{"compound": "Si(110), with one H on each top Si atom, then modified (added HCl: 0.8 per nm²)", "system": "recoil ejection of SiCl from the surface, kick along the outward normal to the group SiCl as a whole, which has 3 Si-Si bonds to the surface and whose Si lies 2.59 Å below the highest atom, 1.25 nm² cell at 0 K, one trajectory after a recoil of 10.49 eV", "method": "r2SCAN molecular dynamics", "gain in potential energy (at 9.31 fs) [eV]": 0.85, "gain in potential energy (at 19.17 fs) [eV]": 2.30, "gain in potential energy (at 31.51 fs) [eV]": 4.17, "gain in potential energy (at 43.43 fs) [eV]": 5.55, "gain in potential energy (at 61 fs) [eV]": 6.98, "gain in potential energy (at 83 fs) [eV]": 7.88}
{"compound": "rearranged a-Si3N4 + F + NH system", "system": "one impact of a neutral 5 eV H atom, perpendicular incidence, path 1.77 Å from H lying 0.7 Å above the top and 1.30 Å from N lying at the top itself, slab temperature 0 K, depths referenced to the highest host atom, positive downward", "method": "r2SCAN molecular dynamics", "remark": "one trajectory, not a mean; a learned potential made the glass", "gain in potential energy (at 0.3 fs) [eV]": -0.02, "gain in potential energy (at 2.3 fs) [eV]": -0.02, "gain in potential energy (at 4.4 fs) [eV]": 0.06, "gain in potential energy (at 6.4 fs) [eV]": 0.45, "gain in potential energy (at 8.7 fs) [eV]": 1.42, "gain in potential energy (at 11.4 fs) [eV]": 3.06}
{"compound": "adsorbate-free Si0.5Ge0.5(100) with p(2×2) dimer buckling", "system": "one impact of a neutral 50 eV Ar atom, incident at 30° from the normal, on a line that passes 1.60 Å from Ge 1.5 Å below the top and 0.75 Å from Ge 2.9 Å below the top, slab at 0 K, depths below the host's highest atom, negative above it", "method": "r2SCAN molecular dynamics", "remark": "one trajectory, not a mean", "gain in potential energy (at 166.2 fs) [eV]": 15.25, "gain in potential energy (at 502.2 fs) [eV]": 7.41}
{"compound": "OH-bearing amorphous HfO2 with 6.7 OH per nm²", "system": "recoil ejection of Hf from the surface, outward normal impulse on the hafnium atom, bound to the surface via 7 oxygen neighbors and recessed 4.27 Å from the highest atom, recoil energy 27.55 eV, one trajectory in a 1.19 nm² cell at 0 K", "method": "r2SCAN molecular dynamics", "remark": "a learned potential made the glass", "gain in potential energy (at 79.3 fs) [eV]": 13.69, "gain in potential energy (at 97.3 fs) [eV]": 15.35, "gain in potential energy (at 119.8 fs) [eV]": 17.45, "gain in potential energy (at 145.3 fs) [eV]": 19.10, "gain in potential energy (at 172.3 fs) [eV]": 20.22, "gain in potential energy (at 196.3 fs) [eV]": 20.42}
{"compound": "initially clean Cu(111) surface with H at a coverage of 13.7 × 10¹⁴ cm⁻²", "system": "recoil ejection of H from the surface, 2.76 eV H recoil perpendicular to and away from the surface, outermost site, 3 H–Cu surface bonds, cell area 0.66 nm², 0 K, one run", "method": "r2SCAN molecular dynamics", "gain in potential energy (at 2.42 fs) [eV]": 0.56, "gain in potential energy (at 5.38 fs) [eV]": 1.60, "gain in potential energy (at 9.9 fs) [eV]": 2.32, "gain in potential energy (at 15.62 fs) [eV]": 2.53}
{"compound": "fluorinated α-Al2O3 (0001) with terminal and bridging F coverages of 5.1 and 5.1 nm⁻²", "system": "recoil ejection of AlF2 from the surface, AlF2 (bridging ligands included) given a 14.82 eV kick normal to and out of the surface, 2 Al-O and 2 F-Al bonds to the surface, Al lying 1.61 Å below the top atom, 1.37 nm² lateral cell, 0 K, one MD run", "method": "r2SCAN molecular dynamics", "gain in potential energy (at 91.7 fs) [eV]": 10.73}
{"compound": "(100) germanium substrate, originally bare with buckled dimers in a p(2×2) pattern, that has taken up 12.5 × 10¹⁴ F atoms cm⁻²", "system": "recoil ejection of F from the surface, outermost F coordinated to 1 Ge of the surface, one run after a 5.395 eV kick straight out along the normal, lateral cell area 1.28 nm², 0 K", "method": "r2SCAN molecular dynamics", "gain in potential energy (at 7.74 fs) [eV]": 1.71, "gain in potential energy (at 17.82 fs) [eV]": 3.37, "gain in potential energy (at 31.9 fs) [eV]": 4.18, "gain in potential energy (at 47.17 fs) [eV]": 4.52, "gain in potential energy (at 70.05 fs) [eV]": 4.65}